Computed values

Crystal, Symmetry, Case, Method, Remark, Result
monoclinic Bi3AsS2Se4, Cm, -, rVV10, doubtful: the gap is so narrow that the bands may be inverted, hole mass (harmonic mean over directions) 0.348 m_e
monoclinic In3Y2SbTe6, Cm, -, PET-OMAD-S (machine-learned potential), -, shear modulus (Hill average) 16.78 GPa; Young's modulus (Hill average) 41.90 GPa; highest zone-centre vibration of the computed cell 168.2 cm⁻¹; energy of mixing from InYTe2 and InSbTe2 in the R3m structure 13.63 meV/atom; Poisson's ratio (Hill average) 0.249; longitudinal speed of sound in a polycrystal 2.892 km/s
hexagonal CaYPd4In2 intermetallic, P-6m2, -, TM, -, density of states within about 0.2 eV of the Fermi level 0.526 states/eV per atom
rhombohedral TiTeH2, R-3m, in the unit cell of HfTeH2, r2SCAN+rVV10, -, lowest optical phonon at the zone centre (negative if imaginary) -177.6 cm⁻¹